Computed values

Crystal; Symmetry; System; Method; Remark; Result; experimental value
Co₃Sn₂S₂; R3̄m; spins ferromagnetic; r²SCAN; doubtful: it includes the strain energy of another functional's geometry; energy of formation -0.3 eV per atom; -
InAlO₃; R3c; -; GGA-PBE; -; volume 11 Å³ per atom; -
AlB2-type ScB2; P6/mmm; -1% uniaxial strain along [11-20]; GGA-PBEsol; -; "density of states within about 0.2 eV of the Fermi level 0.308 states/eV per atom; mean Fermi velocity 6.078 10⁵ m/s; energy relative to the unstrained cell 1.598 meV/atom; uniaxial stress, positive in tension -5.062 GPa"; -
FeCo₄; I4/mmm; +2% uniaxial strain along [100], other dimensions held; GGA-PBE; -; net moment 1.8 μB per atom; unstrained Fe0.2Co0.8 (alloy): saturation moment per atom 1.95 μB